Computed values

r2SCAN+rVV10 gives a substrate-free Hf0.5Zr0.5O2 film 8 cation layers thick, cut parallel to the (011) plane of the monoclinic P21/c crystal (alternating Hf and Zr planes, -3% biaxial strain, clean surfaces) (remark: not checked against measurements) a bond length averaged over cation layer 7 counting inward from the surface with the higher vacuum level E_vac of 2.105 Å and a bond length averaged over cation layer 8 counting inward from the surface with the higher vacuum level E_vac of 2.055 Å.